Crystal	System	Method	Remark	Base-10 logarithm of the per-site forward rate constant in s⁻¹ at 200 °C and unit coverages	Base-10 logarithm of the per-site forward rate constant in s⁻¹ at 300 °C and unit coverages	Base-10 logarithm of the per-site forward rate constant in s⁻¹ at 400 °C and unit coverages
surface reaction hfac(ads) + CH3CH2OH(ads) → Hhfac(ads) + CH3CH2O(ads) on Ru(0001)	Hhfac: hexafluoroacetylacetone (enol), hfac: hexafluoroacetylacetonate	harmonic transition-state theory on optB88-vdW//rev-vdW-DF2	the same calculation in rev-vdW-DF2 missed its lab check on barriers; a lower minimum lies just before the saddle; no saddle was found on the path	11.8	11.9	12.0